Task: estimate the PBEsol result for cubic Sn2Ge (Fm-3m).
Answer: lowest optical phonon at the zone centre (negative if imaginary) 90.86 cm⁻¹